DFT results

| Formula | Space group | Case | Method | Calculated band gap [eV] | measured |
|---|---|---|---|---|---|
| TiOsFeAl | F4̄3m | - | AM05+SOC | 0.00 | - |
| SrMgSn₂Se₄ | Cmmm | +1.5% biaxial strain in the (100) plane | DFT-PBEsol | 0.00 | - |
| Cs2NaZnF6 | Fm-3m | -1% biaxial strain in the (111) plane | r2SCAN+SOC | 0.00 | - |
| C9H11ClN2O | P-1 | at 0.5 GPa | SCAN+rVV10 | 3.04 | - |
| Fe2CrCSn | P4/mmm | - | DFT-HSE06 | 0.00 | - |
| PtMo₂Se₂Te₄ | P6̄m2 | +2% biaxial strain in the (0001) plane | DFT (LDA) | 0.00 | - |
| beta-MoGe2 | I4/mmm | +2.4% biaxial strain in the (100) plane, other dimensions held | DFT-PBEsol | 0.00 | unstrained MoGe2 (phase not stated): band gap = 0 eV (metallic, no gap) |
| MoRuCoAl9 | R3 | - | DFT-PBEsol | 0.00 | - |
| ZnAlSbS | R3m | - | DFT-HSE06 | 0.65 | - |
| In₅Ga₃Te₈ | Pm | - | DFT (LDA) | 0.00 | - |
| LiO₂Br | P4₂/ncm | - | RS-DDH | 3.77 | - |
| RuNi2Pt2Pd | P4/mmm | -1% biaxial strain in the (001) plane | DFT-PBEsol | 0.00 | - |
| C₆H₂F₄O₂ | P2₁/c | at 1 GPa | r2SCANh | 4.07 | - |
| elemental sulfur | P3₂21 | +1.5% biaxial strain in the (11-20) plane | HSE06+D3 | 3.28 | unstrained S (Fddd): band gap = 2.6 eV (300 K) |
| Zr2PtS6 | P-31m | +1% biaxial strain in the (0001) plane | M06-2X | 4.32 | - |
| Cs₂H₂SSe | P1 | - | DFT-HSE06 | 4.03 | - |
| Fe5Pd | P-3m1 | - | DFT-r2SCAN | 0.00 | - |
| CdSn₅Te₆ | C2/m | +1% biaxial strain in the (001) plane | DFT-r2SCAN | 0.00 | - |
| GaAlSe2 | I4/mcm | +1.5% biaxial strain in the (001) plane | DFT-HSE06 | 0.64 | - |
| MgIrRuNiC | Pmmm | - | DFT-HSE06 | 0.00 | - |
| Hf₃TiRh₄As₄ | Pm | - | v2-sregTM | 0.00 | - |
| Mg2Sn2SbPAs2 | P1 | - | r2SCANh | 1.34 | - |
| Mg₂Ge₅ZnO₈ | P4mm | at 1 GPa | DFT-HSE06 | 1.32 | - |
| SnZrO3 | P4mm | -1% uniaxial strain along [110] | rSCAN | 1.55 | - |
| BaSrHf2O6 | Fm-3m | - | DFT-HSE06 | 5.27 | - |
| BeCdZnSe₃ | Imm2 | -3.6% uniaxial strain along [010], other dimensions held | GLLB-SC | 2.38 | - |
| TiNb₄C₄ | I4/m | -1% uniaxial strain along [110] | DFT-HSE06 | 0.00 | - |
| Ca₂V₃O₈ | C2/m | -1.5% biaxial strain in the (001) plane | DFT-HSE06 | 2.40 | - |
| Ta6NbWC4N4 | Fmm2 | -1% uniaxial strain along [010] | DFT-HSE06 | 0.00 | - |
| rhodochrosite (manganous carbonate) | - | - | DFT (LDA) | 1.99 | - |
| Mg5SSeTe3 | R3m | +2.4% uniaxial strain along [1-100], other dimensions held | DFT-HSE06 | 2.44 | - |
| C₄H₆N₄O₃Se₂ | P1̄ | at 3 GPa | DFT (LDA) | 2.87 | - |